Simulation summary

Compound  Space group  Case  Method  Remark  Result
monoclinic NaTiSi₂O₆  C2/c  under uniaxial strain of +0.75% in the [100] direction  MACE-MPA-0 (machine-learned potential)  -  strain energy per atom 0.259 meV/atom; axial stress under uniaxial loading (tensile positive) 1.007 GPa
KBBF (KBe₂BO₃F₂)  R32  -2.25% biaxial strain parallel to (0001)  PET-MAD-S 1.6 (machine-learned potential)  -  strain energy per atom 10.58 meV/atom; mean in-plane stress σ_∥ (positive = tensile) -6.491 GPa
rhombohedral Zn₂STe  R3m  +1.6% biaxial strain in (0001), no Poisson relaxation  PBEsol  -  strain energy per atom 4.626 meV/atom; mean in-plane stress σ_∥ (positive = tensile) 2.093 GPa
cubic SiO₂  P2₁3  under uniaxial strain of +2.4% in the [110] direction  BKS (force field)  doubtful  strain energy per atom -6.300 meV/atom; axial stress under uniaxial loading (tensile positive) 1.670 GPa
Ti2GaAl  Pmmm  -2% biaxial strain in the (001) plane  PET-OMAD-S (machine-learned potential)  -  strain energy per atom 7.406 meV/atom; mean in-plane stress σ_∥ (positive = tensile) -3.832 GPa
tetragonal AuInSn₂ intermetallic  P4mm  +1% biaxial strain parallel to (001)  PBEsol  doubtful  strain energy per atom 0.995 meV/atom
fergusonite LaNbO₄  -  -1% biaxial strain parallel to (010)  PBEsol  -  strain energy per atom 2.405 meV/atom; mean in-plane stress σ_∥ (positive = tensile) -2.760 GPa
rock salt ZrN  Fm-3m  -3% biaxial strain parallel to (001)  MACE-MPA-0 (machine-learned potential)  -  strain energy per atom 42.89 meV/atom; mean in-plane stress σ_∥ (positive = tensile) -20.51 GPa
Li2NbBiO6  R-3  -3% biaxial strain in the (11-20) plane  PBEsol  -  strain energy per atom 17.29 meV/atom; mean in-plane stress σ_∥ (positive = tensile) -8.531 GPa
Ta2W  Fmmm  +1.5% uniaxial strain along [100], other dimensions held  EAM (force field)  -  strain energy per atom 3.642 meV/atom; axial stress under uniaxial loading (tensile positive) 4.477 GPa
tetragonal scandium indium nitride (ScInN₂)  P4/mmm  [110] axis strained by +3.6%, remaining dimensions unchanged  r2SCAN  -  strain energy per atom 14.42 meV/atom; axial stress under uniaxial loading (tensile positive) 9.898 GPa
trigonal InGa₃TeSe₃  P3m1  +2% biaxial strain parallel to (0001)  PBE+D3(BJ)  -  strain energy per atom 5.398 meV/atom; mean in-plane stress σ_∥ (positive = tensile) 1.548 GPa
tetragonal Ni₂PCl  P-4m2  +3% biaxial strain parallel to (001)  WC  -  strain energy per atom 10.14 meV/atom; mean in-plane stress σ_∥ (positive = tensile) 3.490 GPa
tetragonal K₃Cl₂Br  I4/mmm  [110] axis strained by +3%, remaining dimensions unchanged  PBEsol  -  strain energy per atom 2.900 meV/atom; axial stress under uniaxial loading (tensile positive) 0.978 GPa
rhombohedral HgZnSSe  R3m  under uniaxial strain of +2% in the [0001] direction  Stillinger-Weber (force field)  -  strain energy per atom 2.636 meV/atom; axial stress under uniaxial loading (tensile positive) 1.771 GPa
YSc2In2N5  Immm  -2% biaxial strain in the (100) plane  MACE-MPA-0 (machine-learned potential)  -  strain energy per atom 11.10 meV/atom; mean in-plane stress σ_∥ (positive = tensile) -6.958 GPa